DFT results

MACE-MPA-0 (machine-learned potential) gives a sheet of MoReSe$_4$ in Cm (1 layer) (remark: doubtful: it includes the strain energy of another functional's geometry) a formation energy from the elements of -0.45 eV atom⁻¹.
PBE+D3(BJ) predicts that TaWS$_3$Se in C2/m has a formation energy from the elements of -0.94 eV atom⁻¹.
PBEsol gives a sheet of WMo$_2$S$_6$ a formation energy from the elements of -0.96 eV atom⁻¹.
PBE+D3(BJ) predicts that a sheet of zirconium ditelluride (ZrTe$_2$) in P$\bar{3}$m1 (1 layer) has a formation energy from the elements of -0.74 eV atom⁻¹.